DFT results

Within r2SCAN meta-GGA, the (201) surface plane of tetragonal Be2Ta3 (space group P4/mbm, No. 127) is found to have a surface energy per unit area of 2.95 J/m2.